rhombohedral O6Ti3V in R-3, double counting: fixed, kelvin: 1000, wavelength: 633 by r2SCAN+DMFT at 1000 K with a fixed double counting and with a U on the anions → energy gap of the paramagnetic phase in the DMFT optical-response calculation 0.0 eV, R(633 nm) from DMFT 34 %, absorption coefficient at a wavelength of 633 nm from dynamical mean-field theory 28.5 per μm, DMFT optical spectral weight below 0.5 eV relative to band theory 75 %, solar absorptance α_s of the smooth metallic surface (DMFT) 64 %, daylight transmittance of a 10 nm film of the metal from dynamical mean-field theory 81 %